Simulation summary

Lu2TaNbO8 [P2] | DFT-HSE06 (remark: doubtful: it includes the strain energy of another functional's geometry) | energy of mixing from LuTaO4 and LuNbO4 in the P2/c structure: 0.622 meV/atom